crystal  symmetry  theory  result
Sc2TiAlO  P4/mmm  DFT-r2SCAN  DOS within ~0.2 eV of EF 0.686 states/eV per atom
ordered MnSb0.2As0.8  #71  SCAN  net spin moment 2.00 μB per atom